Simulation summary

## Ga3≡N• dangling bond near the Al2SiO5/GaN(0001) interface, 1.1 Å into the GaN from interface 2, the N face, (000-1), of GaN against Al2SiO5, total charge 0, reaction: N• + H2 → N-H + H
r²SCAN results
remark: one path at one site in one model; a doubtful saddle; no saddle lies above both ends; the released atom ends up bonded, not free; not checked against measurements
ETS relative to neutral DB + H2(g): 0.68 eV

## interstitial F in amorphous In-Ga oxide (In:Ga = 3:1), mean over sites, Fermi level at the conduction band minimum, against ½F2
r²SCAN results
remark: a learned potential made the glass; not checked against measurements
charged-state formation energy (q = -1): -2.71 eV

## the gas-phase dissociative ionization e⁻ + In(NHMe)3 → In(NHMe)2 + NHMe⁺ (rearranged) + 2 e⁻
r2SCAN-D4//ωB97X-D3(BJ) results
remark: not checked against measurements
thermochemical threshold at 0 K: 8.48 eV

## bare (110)-oriented molybdenum surface, surface Mo atom (bonded to 10 Mo, and to Cl and Al of the adsorbate; 0.1 Å above the adsorbate-free surface's top heavy atom) beside reacted AlMe2Cl (split into C2H6Al (on Mo) and Cl (on Mo)), coverage 0.89 per nm²
r2SCAN on r2SCAN+rVV10 geometries results
remark: other products may be lower
net Bader charge of the molybdenum atom in the ground state: 0.10 e
Bader charge on Mo in the core-hole state, including the charge of the hole: -0.37 e

## gaseous RuMeCl3, name: trichloro(methyl)ruthenium
B2GP-PLYP-D3(BJ)//ωB97X-D3(BJ) results
remark: not checked against measurements; a ground state's spin is unsure
vertical ionization potential: 8.97 eV
AIE: 8.87 eV

## the gas-phase ligand exchange SiHCl3 + SiH(CH3)3 → SiH2Cl2 + SiCl(CH3)3
PBE0-D3(BJ)//ωB97X-D3(BJ) results
remark: not checked against measurements
enthalpy barrier at 298 K with respect to the free reactants on the singlet potential energy surface: 141.9 kJ mol⁻¹

## a-In-Zn-O (cation ratio In:Zn = 2:1), O atom (bonded to 4 In; 3.80 Å from the defect) at interstitial H (charge -1; as a hydroxyl; nearest metals In at 2.5 Å, In at 2.8 Å, In at 2.8 Å, In at 3.1 Å and In at 3.4 Å)
HSE06 on r2SCAN geometries results
remark: such values missed their lab check; a learned potential made the glass; metals trap two of the electrons, and in HSE06 such forms are almost never as stable as charge +1; includes a lasting rearrangement of the glass
¹⁷O QCC (C_Q): 2.05 MHz

## a-In-Zn-O (cation ratio In:Zn = 5:1), nearest metal to an H on metal at interstitial H (charge -1)
r2SCAN ΔSCF results
remark: not checked against measurements; a learned potential made the glass; without the cell's charged background, about 0.2 eV higher per unit of positive charge; some sites include a lasting rearrangement of the glass; most sites probably have a lower form
In 3d ⟨ΔEb⟩ over 7 In sites (zero at the mean In binding energy of the film without defects): -0.21 eV
In 3d XPS binding-energy shift from the element's average in the defect-free film (lowest of 7 sites occupied by In): -0.77 eV
shift in In 3d core-electron binding energy (ΔCEBE) from the In average of the film without defects, maximum of 7 indium sites: 0.20 eV
ΔBE(In 3d) vs. the defect-free film's In mean, avg. of the 3 sites bonded to 4 O + 1 H: -0.30 eV
ΔBE(In 3d) vs. the defect-free film's In mean, avg. of the 4 sites bonded to 5 O + 1 H: -0.15 eV

## unsupported 5-cation-layer (111) slab cleaved from ferroelectric o-HfO2 (Pca21), polar axis c, at -3% biaxial strain, with 1 × (OH⁻ added on the positive face and H⁺ added on the negative face) per 42 Å² cell
r2SCAN on r2SCAN+rVV10 geometries results
remark: not checked against measurements
surface energy σ (mean of both faces, relative to the equally strained crystal and free H2O at 0 K): 0.85 J/m^2
energy relative to the bulk monoclinic (P21/c) phase without strain and free H2O at 0 K: 386.9 meV per cation
excess energy of the equally strained parent bulk over the zero-strain bulk monoclinic polymorph (P21/c): 161.7 meV per cation

## isolated system of one neutral krypton atom and one neutral niobium atom, lowest electronic state found, spin-unrestricted
scalar-relativistic PBE0 results
remark: unlike r2SCAN's
number of spin-up minus spin-down electrons with the atoms 0.6 Å apart: 1
number of spin-up minus spin-down electrons with the atoms 0.7 Å apart: 1
number of spin-up minus spin-down electrons with the atoms 1.6 Å apart: 3

## an isolated pair of neutral Kr and Ru atoms, lowest electronic state found, relative to the separate atoms
scalar-relativistic r2SCAN results
remark: not checked against measurements; the basis may hold a barely bound electron too tightly
energy relative to the separated atoms at R = 0.35 Å: 6523.1 eV

## gas-phase reaction SiF3I → SiF3 + I
PBE0-D3(BJ) results
Si-L bond length in the reactant (L = leaving ligand, bound through I): 2.384 angstrom
total Wiberg-Mayer bond order to the leaving ligand: 1.05
relaxed stretching force constant of the bond being broken: 224 N/m
sum of Bader atomic charges over the leaving ligand in the reactant: -0.58 e
non-ZPE-corrected dissociation energy to fragments in their unrelaxed geometries: 355 kJ mol⁻¹

## CH3NH2 adsorbed on Al/Co-terminated CoAl(110)
detailed balance with unit sticking on RPBE//rev-vdW-DF2 results
remark: the same calculation in rev-vdW-DF2 missed its lab check on binding energies
log10 of the rate constant for desorption in s⁻¹ at 200 °C: 12.6
log10 of the rate constant for desorption in s⁻¹ at 300 °C: 13.3
log10 of the rate constant for desorption in s⁻¹ at 400 °C: 13.7

## SbH(NH2) + H⁻ channel of DEA to gaseous SbH2(NH2)
ωB97M-V//ωB97X-D3(BJ) results
remark: not checked against measurements
thermochemical threshold at 0 K: 1.91 eV

## transition state of the gas-phase abstraction Ir(MeCp)(cod) + OH → Ir(cyclo[CH2CH2CHCHCH2CHCHCH])(MeCp) + H2O, doublet path; cod: 1,5-cyclooctadiene
ωB97X-D3(BJ) results
r(C–H) for the bond being broken: 1.18 angstrom
Mayer bond order (MBO) of the C–H bond being broken: 0.74
d(O–H) of the forming bond: 1.43 angstrom
Mayer bond index for the forming O-H bond: 0.28

## isolated system of one neutral scandium atom and one neutral lutetium atom, lowest electronic state found, spin-unrestricted
scalar-relativistic MP2 results
remark: less sure, as one determinant describes the pair poorly; unlike r2SCAN's
number of spin-up minus spin-down electrons with the atoms 2.4 Å apart: 0.00

## low quartz (SiO2), As–B complex (AsSi–BSi), charge -1, spin 1/2, about C1 symmetry, nucleus: O with 1 Si at 1.60 Å and 1 As at 1.89 Å, 1.89 Å from the atom with the most spin
r2SCAN on HSE06 geometries results
remark: this charge is never the stable one; in a test radical the isotropic part was over 25% off the all-electron value
isotropic hyperfine interaction with the oxygen-17 nucleus: -162 MHz
axial component of the ¹⁷O hyperfine tensor, (A∥ − A_iso)/2: -36.9 MHz

## Ir substituting for Nb in amorphous NbN, mean over sites
r²SCAN results
remark: not checked against measurements; a learned potential made the glass; some hops end in hardly any well; some hops don't start from their lowest state; sites were chosen for an easy hop of the host's atom
energy barrier for hopping into an adjacent Nb vacancy: 1.25 eV

## Si(111), with one H on each top Si atom, after adsorbing 5.2 H per nm², reaction 1/2 H2(g) → H(surface), 1.15 nm² cell
r2SCAN+rVV10 results
remark: this method missed its lab check on metals; a rebuilt layer, which a real surface needn't reach
mean energy of reaction for building up this coverage from zero: 0.09 eV
coverage-averaged reaction energy, 3.5 nm⁻² → this coverage: -0.23 eV

## Li and Hf co-doped wurtzite GaN (2.08% and 4.17% of cation sites, respectively), stress-free, one quasi-random Ga45Hf2LiN48 cell
HSE06 results
remark: not checked against measurements
ε11^S (static, ⊥ c): 9.51
c-axis static dielectric constant, strain-clamped: 10.79

## polar-face SiO2/4H-SiC interface model 3, Si atom (bonded to 4 O at 1.61 to 1.62 Å; 5.6 Å into the amorphous SiO2 from the interface at the C face (000-1) of 4H-SiC) in a stack
PBEsol ΔSCF on HSE06 geometries results
remark: atoms' shifts narrowly missed their lab check; one small model of the interface; the frozen core made Si's shifts 12% too large in test molecules; includes this model's interface dipole
Si 2p core-level shift with respect to the mean binding energy in the 4H-SiC interior: 2.85 eV
Si 2p BE shift excluding final-state screening, referenced to the mean line in the interior of the 4H-SiC: 1.23 eV
final-state part of the Si 2p CLS (vs. 4H-SiC interior mean): 1.62 eV

## gaseous WO2Et2, name: diethyldioxotungsten
ωB97M-V without VV10//ωB97X-D3(BJ) results
magnitude of the dipole moment: 4.39 D

## α-Al2O3 in R-3c, P replacing Al (PAl), charge 0, atom: O with 3 Al at 1.78 to 1.92 Å, 2.4 Å from the defect
PBEsol ΔSCF on r2SCAN geometries results
remark: such values missed their lab check
O 1s binding energy shift with respect to the pristine bulk: -1.02 eV

## reactant complex (RC) for the insertion reaction TaBr5 + SiCl2 → Ta(SiBrCl2)Br4 in the gas phase, singlet
PBE0-D3(BJ)//ωB97X-D3(BJ) results
remark: not checked against measurements
enthalpy change from the free reactants at 298 K: -79.7 kJ mol⁻¹